{"formula": "monoclinic Ge2N2O", "sg": "Cm", "case": "arsenic-for-germanium substitution, 1 out of 12", "xc": "hybrid DFT (HSE06)", "substitution energy [eV]": 3.21}
{"formula": "monoclinic Sr2AgGa", "sg": "P21/m", "case": "neutral strontium vacancy defect (next to 4 Ag and 3 Ga), 32-site supercell, all Δμ = 0 relative to the elemental phases", "xc": "MACE-MPA-0 (machine-learned potential)", "formation energy [eV]": 1.70}
{"formula": "orthorhombic ZrVNi", "sg": "Amm2", "case": "neutral zirconium vacancy defect (next to 5 Ni, 7 V and 4 Zr), 36 atoms per supercell", "xc": "DFT (r2SCAN)", "mean outward shift of the defect site's first shell of neighbours [Å]": -0.009, "largest shift of a host atom [Å]": 0.456}
{"formula": "rutile vanadium dioxide", "sg": "P42/mnm", "case": "(101) face, 7.2 Å slab", "xc": "HSEsol", "largest spin moment on one atom [μB]": 1.512}
{"formula": "rhombohedral Hf2NbMo3", "sg": "R-3m", "case": "neutral niobium-on-molybdenum antisite defect, 24 atoms per supercell", "xc": "MS-PBEl", "density of states within about 0.4 eV of the Fermi level [states/eV per atom]": 0.783}
{"formula": "trigonal YZn2O6", "sg": "P-31m", "xc": "r2SCAN-L", "remark": "doubtful: it includes the strain energy of another functional's geometry", "formation energy [eV/atom]": -1.15}
{"formula": "Zr6PtIn", "sg": "Pm-3", "xc": "r2SCAN+SOC", "density of states within about 0.4 eV of the Fermi level [states/eV per atom]": 0.971}
{"formula": "Mg2Rh3Si", "sg": "Cmmm", "case": "(010) surface, 12.7 Å film", "xc": "r2SCAN+SOC", "work function [eV]": 4.43}
{"formula": "trigonal Nb2MoSe2Te4", "sg": "P3m1", "xc": "hybrid DFT (HSE06)", "remark": "doubtful: it includes the strain energy of another functional's geometry", "formation energy [eV/atom]": -0.51}
{"formula": "triclinic Ca2Ru3O8", "sg": "P1", "xc": "DFT (r2SCAN)", "lattice constant a [Å]": 4.956, "lattice constant b [Å]": 6.208, "lattice constant c [Å]": 6.337}
{"formula": "cubic TiCo", "sg": "Pm-3m", "case": "aluminum-for-cobalt substitution, 1 out of 16", "xc": "PBEsol+DMFT", "largest lasting moment of a d shell in the paramagnet [μB]": 0.494, "largest instantaneous moment of a d shell [μB]": 1.628}
{"formula": "orthorhombic ZrCuGa", "sg": "Pnma", "xc": "DFT (PBEsol)", "elastic Debye temperature [K]": 403.0}
{"formula": "monoclinic Sc3Ni7P4", "sg": "C2/m", "case": "platinum-for-nickel substitution (site 2 of 4), 1 out of 14", "xc": "DFT (r2SCAN)", "substitution energy [eV]": 0.10}
{"formula": "ScHf4Zn5", "sg": "P4/mmm", "case": "(101) surface, 9.6 Å film", "xc": "OFR2", "remark": "doubtful: it includes the strain energy of another functional's geometry", "surface energy [J/m2]": 2.00}
{"formula": "double perovskite Sr2CeIrO6", "xc": "HISS", "largest spin moment on one atom [μB]": 0.559}
{"formula": "Ir4Co", "case": "(0001) film, about 11 Å thick ({111} on the underlying cubic axes), with Pt for the outermost Ir", "xc": "hybrid DFT (HSE06)", "remark": "doubtful", "work function [eV]": 5.57}
{"formula": "monoclinic Ag2Zn8Ga", "sg": "C2/m", "case": "(001) face, 12.7 Å slab", "xc": "r2SCAN+rVV10", "work function [eV]": 4.41}
{"formula": "orthorhombic silver thioarsenate", "sg": "Pmn21", "case": "(100) face, 3.9 Å slab", "xc": "hybrid DFT (HSE06)", "mean distance to the nearest neighbour [Å]": 2.248, "distance between the film's outermost nuclei [Å]": 3.691, "shortest distance between two atoms [Å]": 2.125}
{"formula": "trigonal ZrMo3S6Te2", "sg": "P3m1", "xc": "vdW-DF-cx", "density of states within about 0.4 eV of the Fermi level [states/eV per atom]": 0.222}
{"formula": "rhombohedral PbSnS2", "sg": "R3m", "case": "bromine-for-sulfur substitution (6-fold site), 1 out of 14", "xc": "hybrid DFT (HSE06)", "calculated widest gap near the Fermi level [eV]": 0.503, "calculated gap between filled and empty levels [eV]": 0.000, "lab value": "undoped PbSnS2 (Pnma): optical gap = 1.05 eV"}
{"formula": "orthorhombic Co2Cu5", "sg": "Immm", "case": "(100) face, 3.7 Å slab", "xc": "DFT (r2SCAN)", "surface energy [J/m2]": 2.02}
{"formula": "tetragonal MgSnSb2", "sg": "I-42d", "xc": "DFT (PBEsol)", "lowest optical phonon at the zone centre (negative if imaginary) [cm⁻¹]": 36.33}
{"formula": "BaAg2", "sg": "P6/mmm", "case": "(11-20) surface, 14.4 Å film", "xc": "mBEEF", "remark": "doubtful: it includes the strain energy of another functional's geometry", "surface energy [J/m2]": 0.55}
{"formula": "tetragonal Fe8Sn", "sg": "I4/mmm", "case": "(001) face, 3.6 Å slab", "xc": "DFT (PBEsol)", "density of states within about 0.2 eV of the Fermi level [states/eV per atom]": 1.030, "spin polarisation near the Fermi level [%]": -66.36, "largest spin moment on one atom [μB]": 2.789}
{"formula": "trigonal Ga2Al4AsSb5", "sg": "P3m1", "case": "lead-for-aluminum substitution (site 2 of 4), 1 out of 16", "xc": "DSH", "calculated gap between filled and empty levels [eV]": 0.000}
{"formula": "TiRu3O8", "sg": "P2/m", "case": "neutral O vacancy (site 2 of 4), 48-atom cell, from the pure elements", "xc": "r2SCAN+D3(BJ)-ATM", "formation energy [eV]": 3.23}
{"formula": "rock-salt uranium arsenide", "case": "neutral uranium vacancy defect, 32 atoms per supercell", "xc": "DFT (PBEsol)", "mean outward shift of the defect site's first shell of neighbours [Å]": -0.054, "largest shift of a host atom [Å]": 0.054}
{"formula": "tetragonal Ti3WAl2", "sg": "P4/mmm", "case": "neutral helium at an interstitial site, 24-site supercell, all Δμ = 0 relative to the elemental phases", "xc": "SevenNet-l3i5 (machine-learned potential)", "formation energy [eV]": 0.63}
{"formula": "Mg2GeSiO6", "sg": "P21/c", "case": "(010) surface, 10.1 Å film", "xc": "SevenNet-l3i5+D3(BJ) (machine-learned potential)", "surface energy [J/m2]": 1.76}
{"formula": "MgCd2Se3", "sg": "Imm2", "case": "(010) surface, 12.8 Å film", "xc": "PBEsol+D3(BJ)", "electron affinity [eV]": 4.47}
{"formula": "orthorhombic ordered InAs0.5Sb0.5", "sg": "Pmc21", "case": "(110) face, 7.7 Å slab", "xc": "r2SCAN+SOC", "remark": "doubtful: it includes the strain energy of another functional's geometry", "surface energy [J/m2]": 0.42}
{"formula": "orthorhombic Cs2PdTe2", "sg": "Immm", "case": "(100) face, 4.1 Å slab", "xc": "hybrid DFT (HSE06)", "calculated band gap [eV]": 1.19}